Compound; Space group; Case; Theory; Result
AsSeCl; P21/m; free-standing 2D crystal, layer number N = 1; rev-vdW-DF2; valence band maximum below the vacuum level 6.21 eV
Ag2TeI4(1 0 0); I4/m; 16.0-Å-thick slab; r2SCAN meta-GGA; surface energy σ 0.20 J/m²
La6SnBi; P4/mmm; neutral point defect Sn_Bi, 32-atom supercell; r2SCAN+SOC; DOS within ~0.4 eV of E_F 1.183 states/eV per atom
Pd3Au4AgSn8; P-3m1; neutral point defect Ag_Au (next to 1 Ag, 1 Pd and 6 Sn), 48-atom simulation cell, with respect to the elemental phases; DFT (PBEsol); energy of formation 0.48 eV